Relaxed structures from a DFT study of one Cl2 molecule in organosilicate glass (SiCOH) with one methyl group to each Si (modelled as Si22C22O33H66)

They can include metastable forms, forms that only their symmetry keeps from distorting, and reference structures, such as a clean host or a free molecule. Many lattices were held, and may come from another functional. Learned potentials proposed many of the starting structures, and made any amorphous part.

A cell of the film (22 C, 66 H, 33 O and 22 Si atoms), relaxed in r2SCAN+rVV10:
143
Lattice="11.8319 -0.1017 0.5703 -0.1065 12.2159 -0.0664 0.5727 -0.072 11.2829" pbc="T T T"
H 1.698 7.609 0.197
Si 1.743 0.813 0.291
H 6.358 4.955 0.401
H 5.144 6.23 0.421
O 8.697 7.934 0.44
H 2.647 6.125 0.459
O 5.182 1.7 0.623
H 8.494 3.804 0.611
O 11.629 5.054 0.612
H 11.315 1.595 0.669
O 1.243 11.517 0.683
C 1.925 6.813 0.914
C 5.551 5.391 0.995
H 4.764 4.637 1.11
Si 0.39 5.908 1.365
Si 7.212 11.13 1.365
H 9.679 11.353 1.511
H 8.966 0.714 1.642
O 2.11 1.71 1.605
O 0.042 9.392 1.667
H 2.406 7.266 1.784
H 3.275 9.442 1.753
O 7.113 9.566 1.803
Si 8.126 8.299 1.908
C 8.806 11.886 1.901
Si 1.1 10.581 2.011
Si 5.578 1.251 2.122
O 5.963 11.922 2.062
O 0.69 4.799 2.514
O 11.077 6.802 2.516
O 7.339 7.036 2.509
C 2.752 9.979 2.55
O 6.768 2.212 2.616
Si 6.138 5.949 2.645
H 9.444 3.953 2.665
H 3.39 10.821 2.848
O 9.348 8.718 2.889
H 8.877 11.87 2.995
O 4.279 1.376 3.09
Si 2.768 1.964 3.056
Si 10.907 8.302 3.117
O 0.4 11.45 3.202
O 2.819 3.545 3.396
H 2.675 9.317 3.419
H 9.662 2.403 3.483
O 6.679 4.71 3.542
O 4.925 6.645 3.469
C 9.179 3.383 3.562
Si 7.344 3.239 3.761
Si 1.668 4.642 3.801
O 2.431 6.046 4.108
O 1.878 1.269 4.206
H 6.146 9.64 4.205
H 9.622 3.913 4.413
H 0.581 8.331 4.493
Si 0.84 0.077 4.61
Si 3.878 6.516 4.703
C 11.335 8.355 4.907
H 6.76 8.238 5.078
H 10.577 1.307 5.205
C 6.282 9.214 5.204
C 0.693 4.134 5.278
O 3.674 8.003 5.326
H 5.768 2.258 5.368
C 6.816 2.575 5.408
H 10.825 7.545 5.437
H 11.038 9.3 5.371
H 11.851 3.204 5.619
H 4.557 4.327 5.61
H 7.414 1.698 5.68
O 1.449 11.367 5.663
H 6.964 9.862 5.766
C 11.096 0.614 5.872
H 3.665 1.395 6.047
C 4.456 5.342 6.004
O 3.933 10.536 5.994
H 10.317 11.988 6.005
H 1.347 3.82 6.099
Si 4.655 9.09 6.052
H 6.915 3.315 6.206
H 11.921 4.875 6.204
H 8.515 7.479 6.218
H 7.755 5.882 6.308
H 5.428 5.648 6.407
H 9.491 6.058 6.595
Si 2.731 11.393 6.691
H 11.274 1.121 6.824
H 3.75 5.325 6.841
C 8.515 6.528 6.76
C 3.455 0.904 7.002
H 9.41 3.786 7.044
H 8.362 0.235 7.635
H 4.387 0.859 7.574
H 2.741 1.522 7.559
O 4.798 8.611 7.607
H 8.307 2.645 7.829
H 1.554 5.998 7.825
H 10.05 2.387 7.907
C 9.271 3.152 7.925
H 1.923 9.575 8.173
C 2.24 10.617 8.292
H 9.247 11.195 8.324
C 8.579 12.038 8.529
H 4.63 2.899 8.552
Si 8.239 6.804 8.564
H 2.105 4.587 8.743
C 1.735 5.615 8.836
O 6.612 10.096 8.797
H 1.425 11.169 8.767
O 6.777 7.433 8.851
Si 5.77 8.706 8.902
H 3.086 10.639 8.985
H 9.258 0.591 9.12
O 9.383 7.831 9.099
H 2.529 6.223 9.281
O 8.334 5.403 9.394
H 11.305 10.04 9.39
Si 9.362 4.127 9.488
Si 7.145 11.448 9.513
O 6.049 0.333 9.609
C 4.985 2.991 9.582
H 5.955 3.501 9.563
O 10.895 4.683 9.61
H 0.576 0.919 9.839
H 4.292 3.647 10.123
H 1.157 2.526 10.341
Si 5.105 1.364 10.438
Si 12.004 5.573 10.38
Si 10.243 8.14 10.446
C 10.875 9.861 10.38
O 11.507 7.117 10.508
C 4.838 8.669 10.48
H 10.076 10.59 10.535
O 3.641 0.67 10.627
H 4.264 7.747 10.581
H 4.142 9.511 10.568
C 0.903 1.521 10.694
H 7.957 2.704 10.981
C 8.968 3.125 10.989
O 7.61 11.134 11.036
H 9.681 2.296 11.074
H 11.658 10.027 11.126
H 5.539 8.722 11.322
